BaPdSn$_3$, slab model of the (100) surface, ≈10-Å-thick layer by HISS+SOC (remark: doubtful) => electronic density of states near the Fermi level (within about 0.2 eV) 0.336 states/eV per atom
Ni$_6$Zn$_8$Ga (No. 148), (0001) face, 9.7 Å thin film by DFT-PBEsol => electronic density of states near the Fermi level (within about 0.2 eV) 0.618 states/eV per atom